- amorphous SiO2 with 4.1 OH/nm², band of the Si-O stretch of OH bonded to Si (mixed with the Si-O stretch of O bonded to Ru and Si; the higher in wavenumber of 2 such; one mode per cell) at the reacting site after the step O-H* + O-Ru(EtCp)* → (O)2Ru* + EtCpH (earlier: Ru(EtCp)(dmpd) binds at O-H and loses dmpd as Hdmpd; dmpd = 2,4-dimethylpentadienyl), 1.5 nm² cell: r2SCAN+rVV10 (remark: such values missed their lab check in r2SCAN+rVV10; one small patch, and a learned potential made the glass; the product may have lower forms) harmonic wavenumber 991 cm-1, harmonic wavenumber with D in place of H 971 cm-1
- interstitial H in amorphous In-Ga-Zn oxide (In:Ga:Zn = 2:1:1), mean over 6 sites with 2 In around the site: HSE (remark: a learned potential made the glass; not checked against measurements; in r2SCAN it would probably ionise first at some sites) lowest single-hop barrier (charge -1, H moves among the metals) 0.66 eV
- NH3-promoted Si–N hydrolysis of the silicon nitride model cluster Si(OH)2F-NHSiH3 in water, 3 further explicit waters, etchant at 1 mol/L, associative path: ωB97M-V/C-PCM//B3LYP-D4 (remark: this method missed its lab check) Gibbs energy of the product complex relative to the separated reactants (25 °C) -15.1 kJ/mol
- ordered In0.25Al0.75As (P-43m), point defect Pt_In, an ordered alloy: DD-RSH-CAM (remark: a charge may not be stable) highest stable charge 2 e, lowest stable charge -3 e
- inward diffusion of O at the W(110) surface, the most weakly bound atom of an adsorbed layer of 10.5 O atoms/nm² (6 per cell), with the others left on the surface, from its most stable site on the surface to that up to 2.15 Å deep: rev-vdW-DF2 + harmonic transition-state theory (remark: not checked against measurements; rough, as the saddle is mainly a motion of other atoms; the saddle leads to a state with another adatom moved) log10 of the rate constant in s⁻¹ (200 °C) -27.4, log10 of the rate constant in s⁻¹ (300 °C) -20.4, log10 of the rate constant in s⁻¹ (400 °C) -15.4
- RuTi (Pm-3m), Nb on Ti's site: r²SCAN (remark: not checked against measurements) solution energy (against bulk Nb and bulk Ti) 1.03 eV
- NiAl (Pm-3m), H-O pair (interstitial H and O off-centre on a vacant Ni site), CsCl type structure, 108-site supercell, 2.43 Å apart, sharing no host neighbours, H beside 1 Ni, O beside 4 Al and 1 Ni: r²SCAN (remark: not checked against measurements; the lone H has another site of nearly the same energy; may include binding to the vacancy beside O) binding energy (positive if they attract) 0.407 eV
- fluorinated (111) face of bixbyite-structured In2O3 carrying 3.4 bridging fluorine atoms per square nanometer, surface O atom (bonded to H and 3 In; 0.9 Å below the adsorbate-free surface's top heavy atom) beside reacted hexafluoroacetylacetone (enol) (split into C5HF6O2 (on In) and H (on O)), coverage 0.56 per nm²: r2SCAN on r2SCAN+rVV10 geometries (remark: other products may be lower) Bader charge of O (ground state) -1.31 e, Bader charge of O (with the core hole, counting its charge) -0.86 e
- C on Ga's site with added H near the interface of SiO2 on the polar faces of GaN, 3.7 Å into the GaN from interface 1, the Ga face, (0001), of GaN against SiO2: r²SCAN (remark: one site in one model; the passivant doesn't stay bonded at the defect; not checked against measurements) passivation reaction energy (negative if exothermic) exchanging atoms with H2 molecules (Fermi level at mid-gap of GaN) -0.66 eV
- ZnSnO3 (amorphous), reaction Sn-O + NH3 → Sn-NH2 + H-O of one molecule with one Sn-O bond, at one 1.96 Å bond picked for a low transition state, with the attacked Sn bonded to 5 O, and the leaving O to 1 Sn and 2 Zn at angles of 110° and 112° to the bond: PBE0-D3(BJ) on r2SCAN+rVV10 geometries (remark: the same calculation in r2SCAN+rVV10 missed its lab check on reaction energies; a learned potential made the glass; other bonds change too; the search is unsure in glasses with a metal; the attacked bond doesn't fully break; includes a lasting rearrangement of the glass) reaction energy (from the free gas and the empty glass, negative if favourable) 0.37 eV
- pristine Mo(110) after an uptake of 10.7 Br atoms nm⁻², recoil ejection of Br from the surface, kick along the outward normal to the Br atom, which has 1 Br-Mo bond to the surface and is outermost, 0.84 nm² cell at 0 K, one trajectory after a recoil of 2.502 eV: r2SCAN molecular dynamics (remark: the fragment may still share charge with the slab where its flight was stopped) greatest force pulling the Br back 0.81 eV/Å, rise of the Br at the greatest force 1.00 Å, angle of its flight from the normal (as the Br comes clear) 0 degrees, kinetic energy of its lateral motion (as the Br comes clear) 0.00 eV, kinetic energy of the slab (as the Br comes clear) 0.08 eV, largest displacement in the slab (as the Br comes clear) 0.46 Å
- ordered Hf0.5Zr0.5O2 (Pc), Sr_Hf-Y_Hf associate, polar orthorhombic phase, Hf and Zr in alternate (001) planes, charge 0, spin 1/2, about C1 symmetry, nucleus: Zr with 7 O at 2.06 to 2.23 Å, 2.13 Å from the atom with the most spin: DD-PBE0 on HSE06 geometries (remark: a lower, rearranged state exists; the isotropic part is numerically unsure by about 3 MHz; the isotropic part lacks core polarization) isotropic ⁹¹Zr hyperfine coupling a 11.4 MHz